Calculated properties

Cl6 Mn1 Na2 Sn1 (space group #146) by r2SCAN+U+rVV10 -> electron density of states mass 6.9 m_e, effective density of conduction states at 300 K 4.5e+20 per cm³, distance to the next conduction band of its spin 0.06 eV, hole mass 2.1 m_e, hole density of states mass 1.9 m_e, effective density of valence states at 300 K 6.8e+19 per cm³